Task: estimate the LAK ΔSCF on r2SCAN geometries result for a metal with a share of the trapped electrons at an O vacancy (charge 0) in a-InZnO (In:Zn = 1:2) (remark: not checked against measurements; a learned potential made the glass; some sites may ionize in a larger cell; some sites aren't minima in HSE06; some sites include a lasting rearrangement of the glass).
Answer: mean Zn 2p core-level binding-energy shift over the 19 sites bonded to 3 O (relative to the Zn mean in the defect-free film) 0.00 eV

Task: estimate the r2SCAN ΔSCF result for a Zn atom (neighbours O at 1.94, 1.95, 1.98 and 2.08 Å; nearest metal Zn at 2.69 Å) in a-InZnO (In:Zn = 1:5) (no defects, quench #3) (remark: not checked against measurements; a learned potential made the glass).
Answer: zinc 2p core-level binding energy minus its mean value in the film without defects 0.14 eV